Computed values

Calculations on CrWV (space group #63) with r²SCAN yield a N(EF) of 0.44 per eV per atom.

With r²SCAN, we obtain for CuIr4Y2Si3 (space group #115) a N(EF) of 0.53 per eV per atom.

With r²SCAN, we obtain for ScPtCa2O6 (space group #14) a N(EF) of 0.43 per eV per atom.

With r²SCAN, we obtain for CrMoSi4 (space group #123) a N(EF) of 0.060 per eV per atom.

Calculations on Sn3Ag4MgSr2 (space group #115) with r²SCAN yield a N(EF) of 0.44 per eV per atom.

With r²SCAN, we obtain for SnIn2Cu2 (space group #15) a N(EF) of 0.31 per eV per atom.

With r²SCAN, we obtain for Rh2Y6C (space group #14) a N(EF) of 0.65 per eV per atom.

With r²SCAN, we obtain for Pt8La3Ge3 (space group #12) a N(EF) of 0.40 per eV per atom.

Calculations on Al4Au3Ca2Ge2 (space group #65) with r²SCAN yield a N(EF) of 0.30 per eV per atom.

Calculations on WInO2 (space group #12) with r2SCAN+U yield a N(EF) of 0.18 per eV per atom.

Calculations on Al2PtFe (space group #225) with r²SCAN yield a N(EF) of 0.32 per eV per atom.

Calculations on In3BiTe (space group P21/m) with r2SCAN+rVV10 yield a N(EF) of 0.024 per eV per atom.

Calculations on Al3Ni2Th (space group #191) with r²SCAN yield a N(EF) of 0.41 per eV per atom.

Calculations on InPt3Pd4 (space group #12) with r²SCAN yield a N(EF) of 1.10 per eV per atom.

Calculations on Cu3Li4O6 (space group #8) with r²SCAN yield a N(EF) of 0.16 per eV per atom.

With r²SCAN, we obtain for Sn2RhY2 (space group #12) a N(EF) of 0.47 per eV per atom.

Calculations on Pt2BaGe2 (space group #63) with r²SCAN yield a N(EF) of 0.27 per eV per atom.

With r²SCAN, we obtain for AlAuCaSr (space group #38) a N(EF) of 0.80 per eV per atom.

With r²SCAN, we obtain for Au15AgMg4 (space group #123) a N(EF) of 0.27 per eV per atom.

With r²SCAN, we obtain for Zr2Se3 (space group #163) a N(EF) of 0.42 per eV per atom.

Calculations on YCo4Sb2 (space group P42/mnm) with r²SCAN yield a N(EF) of 0.46 per eV per atom.

With r²SCAN, we obtain for Zr2ScBa3O9 (space group #164) a N(EF) of 0.36 per eV per atom.

With r²SCAN, we obtain for Co4Y3Ge4 (space group #71) a N(EF) of 0.28 per eV per atom.

With r²SCAN, we obtain for Bi2RhTi6 (space group #189) a N(EF) of 0.46 per eV per atom.

Calculations on U2MgK2Se6 (space group #12) with r2SCAN+rVV10 yield a N(EF) of 0.24 per eV per atom.

With r²SCAN, we obtain for ScLa3As5 (space group #193) a N(EF) of 0.26 per eV per atom.

Calculations on PaLaTe4 (space group #11) with r2SCAN+rVV10 yield a N(EF) of 0.23 per eV per atom.

Calculations on thiospinel Ti2CuS4 with r²SCAN yield a N(EF) of 0.46 per eV per atom.

With r²SCAN, we obtain for Cu3Pt2Ba (space group #191) a N(EF) of 0.26 per eV per atom.

Calculations on Al3Au4MgSr2 (space group #115) with r²SCAN yield a N(EF) of 0.54 per eV per atom.

With r2SCAN+rVV10, we obtain for KHf2S4 (space group P2/m) a N(EF) of 0.31 per eV per atom.

With r²SCAN, we obtain for Ni2ScSi2 (space group #129) a N(EF) of 0.51 per eV per atom.